Calculated properties

We ran PBE on A15 V₃Al and found that its mean density of states in a window of roughly ±0.4 eV centred on E_F is 1.471 states/eV per atom, its spin polarisation of the electronic states near the Fermi level is -7.21 % and its max. atomic spin moment m_s is 0.256 μB. When Zn substituting for Ag in Ag2Ta2S3Te3 in Amm2 (1 in 6) is calculated with r²SCAN, the mean density of states in a window of roughly ±0.4 eV centred on E_F is 0.172 states/eV per atom.